First-principles data

Crystal & Case & Functional & Remark & Result \\
\hline
amorphous oxide of In and Zn in the atomic ratio 2:1 & In atom (bonded to 6 O; to 5 O without the defect; 2.70 Å from the defect) at interstitial H (charge +1; as a hydroxyl; nearest metals Zn at 2.3 Å, In at 2.6 Å, In at 2.7 Å, In at 2.7 Å and In at 2.8 Å) & HSE06 on r2SCAN geometries & such values missed their lab check, which had only other elements; a learned potential made the glass; the structure isn't a minimum in HSE06 & quadrupole coupling C_Q of ¹¹⁵In 257 MHz \\
In$_2$O$_3$ in the amorphous phase & In atom (bonded to 6 O; 2.89 Å from the defect) at interstitial H (charge -1; as H on metal; nearest metals In at 1.8 Å, In at 2.0 Å, In at 2.9 Å, In at 3.1 Å and In at 3.1 Å) & DFT (r2SCAN) & such values missed their lab check, which had only other elements; a learned potential made the glass; usually not the lowest form at this charge; includes a lasting rearrangement of the glass; the sign means little, as η is near 1 & quadrupole coupling C_Q of ¹¹⁵In 127 MHz; field-gradient asymmetry η 0.92 \\
amorphous oxide of In and Zn in the atomic ratio 1:3 & In atom (bonded to 4 O and 1 H; to 5 O without the defect; 2.02 Å from the defect) at an O vacancy holding one H (charge +1; as H on metal; the missing O was bonded to 1 In and 3 Zn; nearest metals Zn at 1.8 Å, In at 2.1 Å, Zn at 2.5 Å, Zn at 2.6 Å and Zn at 2.9 Å) & DFT (r2SCAN) & such values missed their lab check, which had only other elements; a learned potential made the glass; the sign means little, as η is near 1 & quadrupole coupling C_Q of ¹¹⁵In -178 MHz; field-gradient asymmetry η 1 \\
amorphous In-Ga-Zn oxide (In:Ga:Zn = 10:1:1) & In atom (bonded to 6 O; 3.37 Å from the defect) at an O vacancy holding one H (charge +1; as H on metal; the missing O was bonded to 4 In; nearest metals In at 2.1 Å, In at 2.1 Å, In at 2.5 Å, In at 2.9 Å and Zn at 3.7 Å) & DFT (r2SCAN) & such values missed their lab check, which had only other elements; a learned potential made the glass & quadrupole coupling C_Q of ¹¹⁵In -204 MHz; field-gradient asymmetry η 0.72 \\
amorphous oxide of In and Ga in the atomic ratio 3:1 & In atom (bonded to 6 O at 2.09 to 2.43 Å), defect-free, quenched sample 7 & DFT (r2SCAN) & such values missed their lab check, which had only other elements; a learned potential made the glass & quadrupole coupling C_Q of ¹¹⁵In -230 MHz; field-gradient asymmetry η 0.47 \\
amorphous mixed oxide of indium, gallium and zinc in the atomic proportions 4:1:1 & In atom (bonded to 6 O at 2.11 to 2.27 Å), defect-free, quenched sample 5 & DFT (r2SCAN) & such values missed their lab check, which had only other elements; a learned potential made the glass; the sign means little, as η is near 1 & quadrupole coupling C_Q of ¹¹⁵In 131 MHz; field-gradient asymmetry η 0.94 \\
amorphous mixed oxide of indium, gallium and zinc in the atomic proportions 2:3:1 & In atom (bonded to 6 O at 2.12 to 2.30 Å), defect-free, quenched sample 6 & DFT (r2SCAN) & such values missed their lab check, which had only other elements; a learned potential made the glass & quadrupole coupling C_Q of ¹¹⁵In 159 MHz; field-gradient asymmetry η 0.84 \\
amorphous In-Ga-Zn oxide (In:Ga:Zn = 2:1:1) & In atom (bonded to 6 O; 3.97 Å from the defect) at an O vacancy holding one H (charge +1; as H on metal; the missing O was bonded to 1 In, 2 Ga and 1 Zn; nearest metals Ga at 1.8 Å, Zn at 1.8 Å, In at 2.2 Å, Ga at 2.9 Å and In at 3.7 Å) & DFT (r2SCAN) & such values missed their lab check, which had only other elements; a learned potential made the glass & quadrupole coupling C_Q of ¹¹⁵In 138 MHz; field-gradient asymmetry η 0.48 \\
InGaZnO$_4$ in the amorphous phase & In atom (bonded to 5 O; to 6 O without the defect; 2.57 Å from the defect) at an O vacancy holding one H (charge -1; as H on metal; the missing O was bonded to 2 In and 2 Zn; nearest metals Zn at 1.8 Å, Zn at 2.0 Å, In at 2.1 Å, In at 2.6 Å and Zn at 3.8 Å) & LAK on r2SCAN geometries & such values missed their lab check, which had only other elements; a learned potential made the glass; it may ionize in a larger cell; metals trap two of the electrons, and in HSE06 such forms are almost never as stable as charge +1 & quadrupole coupling C_Q of ¹¹⁵In 278 MHz \\
amorphous In-Ga oxide (In:Ga = 2:1) & In atom (bonded to 5 O; to 6 O without the defect; 2.09 Å from the defect) at an O vacancy (charge 0; the missing O was bonded to 2 In and 2 Ga; nearest metals In at 1.8 Å, Ga at 1.8 Å, In at 2.1 Å, Ga at 2.3 Å and Ga at 3.7 Å) & DFT (r2SCAN) & such values missed their lab check, which had only other elements; a learned potential made the glass; the sign means little, as η is near 1 & quadrupole coupling C_Q of ¹¹⁵In 255 MHz; field-gradient asymmetry η 0.94 \\
amorphous oxide of In and Ga in the atomic ratio 1:1 & In atom (with a share of the trapped electrons; neighbours O at 2.17, 2.18, 2.18 and 2.24 Å; nearest metal Ga at 3.09 Å; 1.96 Å from the defect) at an O vacancy (charge 0; the missing O was bonded to 3 In and 1 Ga; nearest metals Ga at 1.5 Å, In at 2.0 Å, In at 2.4 Å, In at 2.5 Å and Ga at 3.5 Å) & LAK on r2SCAN geometries & such values missed their lab check, which had only other elements; a learned potential made the glass & quadrupole coupling C_Q of ¹¹⁵In 318 MHz; field-gradient asymmetry η 0.11 \\
amorphous oxide of In and Zn in the atomic ratio 1:2 & In atom (bonded to 4 O and 1 H; to 5 O without the defect; 1.95 Å from the defect) at an O vacancy holding one H (charge +1; as H on metal; the missing O was bonded to 2 In and 2 Zn; nearest metals Zn at 1.9 Å, In at 2.1 Å, In at 2.2 Å, Zn at 2.7 Å and Zn at 3.4 Å) & HSE06 on r2SCAN geometries & such values missed their lab check, which had only other elements; a learned potential made the glass; includes a lasting rearrangement of the glass & quadrupole coupling C_Q of ¹¹⁵In 265 MHz \\
amorphous mixed oxide of indium, gallium and zinc in the atomic proportions 2:1:2 & In atom (with a share of the trapped electrons; neighbours O at 2.12, 2.22 and 2.29 Å; nearest metal Ga at 2.73 Å; 1.62 Å from the defect) at an O vacancy holding one H (charge -1; as H on metal; the missing O was bonded to 2 In and 1 Ga; nearest metals Ga at 1.6 Å, In at 1.6 Å, In at 2.8 Å, Ga at 3.2 Å and Zn at 3.5 Å) & HSE06 on r2SCAN geometries & such values missed their lab check, which had only other elements; a learned potential made the glass; it may ionize in a larger cell; metals trap two of the electrons, and in HSE06 such forms are almost never as stable as charge +1 & quadrupole coupling C_Q of ¹¹⁵In -415 MHz; field-gradient asymmetry η 0.24 \\
amorphous mixed oxide of indium, gallium and zinc in the atomic proportions 3:2:1 & In atom (bonded to 5 O at 2.08 to 2.25 Å), defect-free, quenched sample 7 & DFT (r2SCAN) & such values missed their lab check, which had only other elements; a learned potential made the glass & quadrupole coupling C_Q of ¹¹⁵In 212 MHz; field-gradient asymmetry η 0.84 \\
amorphous mixed oxide of indium, gallium and zinc in the atomic proportions 5:1:6 & In atom (bonded to 4 O; to 5 O without the defect; 3.52 Å from the defect) at two interstitial H from a split H2 (charge 0; as one H on metal and a hydroxyl; the metals nearest to either H are Zn at 1.7 Å, Zn at 1.8 Å, In at 2.7 Å, Zn at 2.7 Å and Zn at 2.7 Å) & LAK on r2SCAN geometries & such values missed their lab check, which had only other elements; a learned potential made the glass & quadrupole coupling C_Q of ¹¹⁵In -101 MHz \\
amorphous mixed oxide of indium, gallium and zinc in the atomic proportions 1:2:1 & In atom (bonded to 5 O; 3.80 Å from the defect) at an O vacancy holding two H (charge 0; as two H on metals; the missing O was bonded to 2 Ga and 1 Zn; nearest metals Zn at 1.7 Å, Ga at 1.9 Å, Ga at 2.1 Å, Ga at 3.1 Å and Zn at 3.3 Å) & HSE06 on r2SCAN geometries & such values missed their lab check, which had only other elements; a learned potential made the glass & quadrupole coupling C_Q of ¹¹⁵In 122 MHz \\